With PET-MAD (a learned potential), we obtain for Si hopping along O-Si⁴⁺-O at a Si(001)/SiO2 interface, model A (around 19: Si-O-Si 144° and 155°) at +0.7% strain an energy difference for the hop (final minus initial) of 1.00 eV.